According to optB88-vdW//rev-vdW-DF2, Nb(cyclo[CCHCHCHCH]) adsorbed on Si-terminated NbSi2(10-12) precovered with 15.6 Si per nm² (slab area 1.53 × 10⁻¹⁴ cm² per cell) (remark: the same calculation in rev-vdW-DF2 missed its lab check on clean surfaces; the surface itself rearranges; the layer rearranges into a lower form than its reference; the layer has a lower arrangement that the search missed; the layer is metastable) has a formation energy with Nb(s), CH4(g) and H2(g) as reference states of 3.97 eV. According to rev-vdW-DF2, Rh(CO)2 adsorbed on Rh(100) (remark: this method missed its lab check) has an energy of formation from Rh(s), CH4(g), H2O(g) and H2(g) of 2.07 eV. According to optB88-vdW//rev-vdW-DF2, c-[C(CHC)CCHCHCH] adsorbed on Ni2Al3(10-11) with Al termination (remark: the same calculation in rev-vdW-DF2 missed its lab check) has a formation energy w.r.t. CH4(g) + H2(g) of 7.24 eV. According to r2SCAN+rVV10//rev-vdW-DF2, Ru(EtCp) adsorbed on Ru(10-15) precovered with 11.8 O per nm² (1.35 nm² cell) (remark: the same calculation in rev-vdW-DF2 missed its lab check on clean surfaces; the search may have missed a lower arrangement of the layer) has a formation energy with Ru(s), CH4(g) and H2(g) as reference states of 6.62 eV.